Calculated properties

Within PBEsol ΔSCF on r2SCAN geometries, an added F atom (bonded to 1 Ti at 2.12 Å and 2 Zr at 2.14 to 2.25 Å; 2.1 Å into the orthorhombic Hf0.5Zr0.5O2 from the electrode's outer plane that the polarization points away from) at interstitial F (2.1 Å into the orthorhombic Hf0.5Zr0.5O2 from the electrode's outer plane that the polarization points away from) in a stack of orthorhombic-phase Hf0.5Zr0.5O2 with TiN(111) top and bottom electrodes and 5.6 O atoms added per nm² (remark: atoms' shifts narrowly missed their lab check; one small model of the interface; the oxide has a head-to-head domain wall; the oxide's binding energies are probably too high) is found to have a F 1s CEBE (zero at EF, scale calibrated to one measured line) of 685.79 eV. An F atom (bonded to As of the surface) of reacted XeF2 (split into Xe (with no bond to the surface), F (on Ga) and F (on As)) on clean (110)-oriented In0.5Ga0.5As surface (surface coverage 0.69 nm⁻²) was studied in r2SCAN ΔSCF on r2SCAN+rVV10 geometries (remark: its lab check passed, but had no case like this; the alloy is an ordered stand-in; other products may be lower), where its F 1s binding energy (referenced to the vacuum level of the adsorbate-free surface, calibrated to one measured line) equals 689.26 eV.